Calculated properties

- trigonal V3Mo5N8 (P-3m1, trigonal), substitutional oxygen on the nitrogen site (next to 3 Mo and 3 V), 1 out of 16: SG4 density of states within about 0.4 eV of the Fermi level 0.482 states/eV per atom